Computed values

compound; case; functional; remark; distance between the attacked B and the leaving N [angstrom]; distance between the attacked B and the N of the molecule [angstrom]; distance between the N of the molecule and the transferred H [angstrom]; N(leaving)–H(transferred) distance [angstrom]
non-crystalline SiBCN with 8 atom % H (represented by Si28B24N54C8H10); reaction B-N + NH3 → B-NH2 + H-N of one molecule with one B-N bond, at one 1.51 Å bond picked for a low product, with the attacked B bonded to 3 N, and the leaving N to 1 B and 2 Si at angles of 96° and 105° to the bond, with the molecule beside it, before it reacts; r2SCAN+rVV10; the glass is a bond-switching model; 1.51; 5.50; 1.02; 7.34
sp²-bonded amorphous BN; reaction B-N + NH3 → B-NH2 + H-N of one molecule with one B-N bond, post-reaction configuration for one typical 1.46 Å bond, original first shell of the attacked B: 3 N, of the leaving N: 3 B at 106° and 128° to the bond; r2SCAN+rVV10; "the glass is a bond-switching model; other bonds change too"; 3.60; 1.44; 4.52; 1.02